First-principles data

When the (100) surface of TiPdSi2 (Pmn21) (5.9 Å film) is calculated with DFT (PBE), the work function is 4.58 eV.

When the (100) surface plane of tetragonal InNi2La2 (P4/mbm, #127) (3.8 Å film) is calculated with DFT-LDA, the work function is 2.61 eV.